Simulation summary

## La3Bi5O8I8 [P4mm]
r²SCAN+rVV10 results
volume: 25.2 Å³/atom

## CsHfV12Sn7Sb7 [P-6m2]
r²SCAN+rVV10 results
volume: 21.1 Å³/atom

## La2Rh3Si [R-3m]
r²SCAN results
volume: 18.5 Å³/atom

## Cu2In3 [P-3m1]
r²SCAN results
volume: 19.3 Å³/atom